When the appearance of Cl⁺ from gaseous CrCl4 under electron impact (co-products: CrCl3 + 2 e⁻) is calculated with ωB97M-V//ωB97X-D3(BJ) (remark: not checked against measurements), the reaction threshold energy from thermochemistry at 0 K is 15.25 eV.
When the gas-phase dissociative electron attachment e⁻ + Ta(CH2Ph)Cl4 → Ta(CH2Ph)Cl3 + Cl⁻ is calculated with B2GP-PLYP-D3(BJ)//ωB97X-D3(BJ) (remark: not checked against measurements), the reaction threshold energy from thermochemistry at 0 K is 0.39 eV.
When the gas-phase dissociative ionization e⁻ + HfEt(NMe2)2 → HfEt(NMe2) + NMe2⁺ + 2 e⁻ is calculated with PBE0-D3(BJ)//ωB97X-D3(BJ) (remark: not checked against measurements; the spin-orbit correction may lower a closed shell slightly too much; a ground state's spin is unsure; the ion is taken intact, though it has a lower isomer), the reaction threshold energy from thermochemistry at 0 K is 12.57 eV.
We ran CCSD(T)//ωB97X-D3(BJ) on the electron-induced heterolysis GaF(NH2) → GaF⁺ + NH2⁻ in the gas phase (remark: not checked against measurements) and found that its reaction threshold energy from thermochemistry at 0 K is 11.09 eV.
We ran r2SCAN-D4//ωB97X-D3(BJ) on the gas-phase dissociative electron attachment e⁻ + In(MeCp)Me → InMe + MeCp⁻ (remark: not checked against measurements) and found that its reaction threshold energy from thermochemistry at 0 K is -0.32 eV.
When the gas-phase dissociative ionization e⁻ + ZnH(SiMe3) → ZnH + SiMe3⁺ + 2 e⁻ is calculated with CCSD(T)//ωB97X-D3(BJ) (remark: not checked against measurements), the reaction threshold energy from thermochemistry at 0 K is 9.27 eV.
When the gas-phase dissociative ionization e⁻ + PH2(OiPr) → PH2⁺ + OiPr + 2 e⁻ is calculated with PBE0-D3(BJ)//ωB97X-D3(BJ) (remark: not checked against measurements), the reaction threshold energy from thermochemistry at 0 K is 13.22 eV.
When the gas-phase dissociative ionization e⁻ + TiFCl → TiCl⁺ + F + 2 e⁻ is calculated with CCSD(T)//ωB97X-D3(BJ) (remark: not checked against measurements), the reaction threshold energy from thermochemistry at 0 K is 13.55 eV.